Computed values

α-cristobalite SiO2(101) with a single-silanol density of 4.9 nm⁻², band of the bend of OH bonded to Si (mixed with the Si-O stretch of OH bonded to Si; motion of the slab's own bonds; the higher in wavenumber of 2 such; 2 modes per cell) at the reacting site after the step O-SiMe3* + AlCl3 → O-AlCl2* + SiMe3Cl (earlier: SiMe3(NMe2) binds at O-H and loses NMe2 as HNMe2), slab model with a cell area of 1.6 nm²
functional: r2SCAN+rVV10
remark: not checked against measurements; the product may have lower forms
IIR per cell (E ⊥ surface): 11 km/mol